[HSE] hexagonal lanthanum(III) oxide (P-3m1), point defect Zr_La, charge 0, spin 1/2, about Cs symmetry, nucleus: La with 7 O at 2.32 to 2.79 Å, 3.72 Å from the atom with the most spin (remark: this charge is never the stable one): net spin on the atom (in its Voronoi cell) = 0.008 electrons, net s spin on the atom (in its PAW sphere) = 0.001 electrons, net d spin on the atom (in its PAW sphere) = 0.004 electrons, net f spin on the atom (in its PAW sphere) = 0.002 electrons
[PBEsol (partly with r²SCAN force constants) + T-matrix and Boltzmann transport] beta-Ga2O3 (C2/m), Ce on Ga's site, octahedral Ga site, charge +1, no free-carrier scattering, 1e20 defects/cm³ (remark: the same calculation in r2SCAN missed its lab check on dopants that give free carriers; the defect's scattering is probably a little low): mean phonon-defect scattering rate (1.5 THz) = 59 ns⁻¹, mean phonon-defect scattering rate (2 THz) = 84 ns⁻¹, mean phonon-defect scattering rate (3 THz) = 110 ns⁻¹, mean phonon-defect scattering rate (4 THz) = 76 ns⁻¹, mean phonon-defect scattering rate (6 THz) = 83 ns⁻¹
[DD-r²SCAN] cuprite (dicopper oxide), point defect Cl_O, net spin 0 μB at charge +1 and 1 μB at charge 0 (remark: it has rearranged away from the named sites; one charge is never the lowest (negative U); one vibration describes it poorly; from an extrapolated curve; such barriers missed their lab check, and real ones can be far lower): classical capture barrier from the configuration-coordinate curves (electron capture at charge +1) = 0.28 eV, Marcus capture barrier (electron capture at charge +1) = 0.01 eV, Marcus capture barrier (hole capture at charge 0) = 0.01 eV
[r²SCAN] monoclinic zirconium oxide, Ge_Zr–Ge_Zr, in its lowest form at each charge (remark: not checked against measurements): lowest principal value of the elastic dipole (positive if it expands the crystal) (charge -2, Fermi level at the valence band top) = -6.1 eV, middle principal value of the elastic dipole (positive if it expands the crystal) (charge -2, Fermi level at the valence band top) = 6.4 eV, highest principal value of the elastic dipole (positive if it expands the crystal) (charge -2, Fermi level at the valence band top) = 11.9 eV
[PBEsol ΔSCF on r²SCAN+rVV10 geometries] fluorinated wurtzite ZnO(10-10), with 11.9 F per nm², F atom (in F5Mo; bonded to Mo; one of 3 alike) of reacted MoF6 (split into F5MoO (with O from the slab, on Zn) and F (on Zn)), coverage 0.75 per nm² (remark: its lab check passed, but had no case like this; the surface is metastable, as it has a lower form; other products may be lower; less sure, as electrons probably drifted into a level that the hole pulls down): core-level F 1s binding energy (from the vacuum level of the adsorbate-free surface, calibrated to one measured line) = 691.80 eV
[r²SCAN] chlorinated rutile TiO2(110), with 2.6 terminal Cl and 2.6 bridging Cl per nm², recoil ejection of TiCl from the surface, kick along the outward normal to the group TiCl as a whole, which has 5 Ti-O bonds to the surface and whose Ti lies 2.21 Å below the highest atom, 1.15 nm² cell at 0 K (remark: not checked against measurements): frozen-atom removal energy (to take neutral TiCl far away with every atom frozen) = 16.45 eV
[r²SCAN+rVV10//rev-vdW-DF2] TiSi2(131) surface step SiBr3I(ad) → SiBr3(ad) + I(ad) (Strukturbericht C54, Si/Ti-terminated, cell edges a < b < c) (remark: not checked against measurements; an adsorbate has partly split): reaction energy (each species adsorbed separately) = -1.46 eV
[r²SCAN+rVV10//rev-vdW-DF2] Br adatom on Br-precovered (6.5 per nm²), Si-terminated NbSi2(10-12), 1.53 nm² cell (remark: the same calculation in rev-vdW-DF2 missed its lab check on clean surfaces; the surface itself rearranges): adsorption energy (negative if bound) = -2.42 eV, change in adsorption energy from the clean surface (positive if weaker) = 0.95 eV
[GGA-PBEsol] bare Mo(110), band of the antisymmetric C-H stretch of CH3 bonded to O (2 modes per cell) at the reacting site before the step OMe* → H2C=O* + H* (earlier: OMe is adsorbed alone), 1.1 nm² cell (remark: not checked against measurements): infrared intensity (per cell, field normal to the surface) = 0.0 km/mol
[HSE] baddeleyite-type hafnium dioxide, Ti_Hf–Mg_Hf, net spin 1 μB at charge -1 and 0 μB at charge -2 (remark: one charge is never the lowest (negative U); such barriers missed their lab check, and real ones can be far lower): classical capture barrier from the configuration-coordinate curves (electron capture at charge -1) = 2.02 eV
[r²SCAN] substitutional P on the Si sublattice at the (211) twin boundary in C11b WSi2, substituting on the most compressed Si site, one solute atom per 0.85 nm² (remark: not checked against measurements): segregation energy from a substitutional site in bulk WSi2 (negative if bound) = -0.45 eV
[r²SCAN] a-In–Ga–Zn–O with cation ratio In:Ga:Zn = 1:1:2, O atom (bonded to 1 In, 1 Ga and 2 Zn; 2.59 Å from the defect) at interstitial H (charge -1; as a hydroxyl; nearest metals Zn at 2.2 Å, In at 2.4 Å, Zn at 2.4 Å, Zn at 2.7 Å and Zn at 3.0 Å) (remark: such values missed their lab check; a learned potential made the glass; it may ionize in a larger cell; metals trap two of the electrons, and in HSE06 such forms are almost never as stable as charge +1): quadrupole coupling C_Q of ¹⁷O = 3.72 MHz, field-gradient asymmetry η = 0.34
[binary-encounter-Bethe (BEB) theory on G0W0 levels//ωB97X-D3(BJ)] gaseous GeH3(NiPr2), name: (diisopropylamino)germane (remark: not checked against measurements): electron energy at the peak of the ionization cross section = 70 eV
[r²SCAN] HfZrO4 (Pc), N on O's site, on the O site with 2 Hf + 2 Zr neighbours at a mean 2.19 Å, net spin 0 μB at charge +7 and 1 μB at charge +6, in a metastable form at charge +6 (remark: it has rearranged away from the named sites; one charge is never the lowest (negative U); an unsure charge correction; a lower structure may be missing; this method missed its lab check): transition level above valence band (+7/+6) = 2.94 eV, transition level below conduction band (+7/+6) = 1.52 eV
[r²SCAN+rVV10] H adsorbed on clean Ag(111), coverage 6.9 nm⁻², reaction H(g) → H(surface), 0.86 nm² cell (remark: this method missed its lab check): mean reaction energy (from zero up to this coverage) = -2.26 eV
[r²SCAN+rVV10 with HSE06 band edges] 2H-MoTe2 (P63/mmc), Mg on Mo's site: zero phonon line (electron capture at charge 0) = 0.82 eV, relaxation energy (electron capture at charge 0) = 0.09 eV, mean phonon energy (electron capture at charge 0) = 16 meV, lower bound on the Huang Rhys factor (electron capture at charge 0) = 5.6, classical barrier to nonradiative capture (electron capture at charge 0) = 1.51 eV, emission width at 300 K (electron capture at charge 0) = 0.16 eV
[transition-state theory on ωB97M-V//r²SCAN+rVV10] SiO2(101) surface (α-cristobalite) bearing 4.9 OH/nm² as single silanols, reaction O-Co(iPr-amd)* + H2O → O-Co(OH)* + HiPr-amd (co-reactant's ligand exchange; following O-H* + Co(iPr-amd)2 → O-Co(iPr-amd)* + HiPr-amd; the grafted Co is bonded to one O and one OH of the surface; iPr-amd = N,N'-diisopropylacetamidinato), 1.63 nm² cell (remark: r2SCAN+rVV10 missed its lab check on barriers; a lower path may exist; the products lie above the transition state; the reference surface isn't in its lowest form; the reference surface relaxed to a lower form): log10 of the rate constant of crossing the barrier in s⁻¹ (from the adsorbed state, 100 °C) = 10.1, log10 of the rate constant of crossing the barrier in s⁻¹ (from the adsorbed state, 200 °C) = 10.7, log10 of the rate constant of crossing the barrier in s⁻¹ (from the adsorbed state, 300 °C) = 11.0, log10 of the rate constant of crossing the barrier in s⁻¹ (from the adsorbed state, 400 °C) = 11.3
[HSE06 on r²SCAN geometries] a-In–Ga–Zn–O with cation ratio In:Ga:Zn = 2:3:1, In atom (bonded to 5 O; 3.22 Å from the defect) at interstitial H (charge +1; as a hydroxyl; nearest metals Ga at 2.3 Å, Zn at 2.5 Å, In at 2.6 Å, Ga at 3.0 Å and In at 3.2 Å) (remark: such values missed their lab check, which had only other elements; a learned potential made the glass; the sign means little, as η is near 1): quadrupole coupling C_Q of ¹¹⁵In = -134 MHz
[ωB97X-D3(BJ)] gas-phase conversion of SiBr3NH2 to SiBr2(NH2)2 via protonolysis by NH3 with release of HBr: Si-N distance (new bond in the first product) = 1.69 Å, Si-N Mayer bond order (new bond in the first product) = 1.32, Hirshfeld charge on the Si in the first product = 0.38 e, H-Br distance (new bond in the second product) = 1.42 Å, H-Br Mayer bond order (new bond in the second product) = 0.99
[r²SCAN] indium gallium oxide (amorphous, 1 In per 2 Ga), O atom (neighbours Ga at 1.85 Å (which has 4 O), In at 2.08 Å (5 O), In at 2.19 Å (6 O); 2.56 Å from the defect) at interstitial H (charge -1; as H on metal; nearest metals Ga at 1.5 Å, Ga at 2.8 Å, Ga at 3.0 Å, Ga at 3.3 Å and In at 3.4 Å) (remark: not checked against measurements; a learned potential made the glass; usually not the lowest form at this charge; without the cell's charged background, about 0.2 eV higher per unit of positive charge; with the core hole its sign may differ): initial-state O 1s binding-energy shift (relative to its element's mean in the defect-free film) = -0.34 eV, initial-state O 1s binding-energy shift (relative to the same atom without the defect) = -0.56 eV
[PBE0-D3(BJ)/SMD//B3LYP-D4] cleavage of Si-O in Si(OH)3-OC2H5 (cluster model for deposited SiO2) by H3PO4, in water, 3 further explicit waters, etchant at 1 mol/L, an alternative to the lowest path found, associative path (remark: this method missed its lab check): Gibbs energy barrier at 25 °C (largest rise from the reactants or any minimum reached first) = 60.9 kJ/mol
[RPBE//rev-vdW-DF2] fragmentation of surface-bound Ni(PF3)3 into Ni(PF3)2 and PF3 adsorbates on NiSi(010) (Ni and Si in the terminating layer, unit cell edges b < a < c) (remark: the surface itself rearranges; may include a sideways shift of the top layer, which this method favours): activation barrier from the adsorbed reactant = 0.68 eV
[PBE0-D3(BJ)/SMD//B3LYP-D4] the aqueous cleavage of the Si-N bond of Si(OH)3-N(CH3)SiH3 (a cluster model of SiCN) by HF2⁻, 3 further explicit waters, etchant at 1 mol/L, associative path (remark: this method missed its lab check): Gibbs energy of the reactant complex relative to the separated reactants (25 °C) = 4.1 kJ/mol, Gibbs energy of the first transition state relative to the separated reactants (Si-F forms, 25 °C) = 57.8 kJ/mol, Gibbs energy of the intermediate relative to the separated reactants (adduct, 25 °C) = -1.4 kJ/mol, Gibbs energy of the second transition state relative to the separated reactants (Si-N breaks, 25 °C) = 0.3 kJ/mol, Gibbs energy of the product complex relative to the separated reactants (25 °C) = -38.6 kJ/mol
[r²SCAN+rVV10//rev-vdW-DF2] solid C4HF10Sb (SMILES FC(F)(F)[C](F)(F)[SbH][C](F)(F)C(F)(F)F), molecular crystal, space group P21/c, 4 formula units per primitive cell, an ordered model of a disordered crystal (remark: the same calculation in rev-vdW-DF2 missed its lab check on differences between like compounds; melting and decomposition are ignored): log10 of the vapor pressure in Pa (-100 °C) = -5.9, log10 of the vapor pressure in Pa (-50 °C) = -1.0, log10 of the vapor pressure in Pa (0 °C) = 2.0, log10 of the vapor pressure in Pa (25 °C) = 3.1, sublimation temperature at a vapor pressure of 1 Torr = 276 K